DFT results

Calculations on RhAs [Pnma] with r2SCAN yield an elastic stiffness constant C44 of 76.6 GPa, an elastic stiffness constant C55 of 81.7 GPa and an elastic stiffness constant C66 of 74.5 GPa.